First-principles data

1. TlTe [I4/mcm, no. 140], element: Te: r2SCAN average screening-induced shift of the tellurium 3d5/2 level 0.20 eV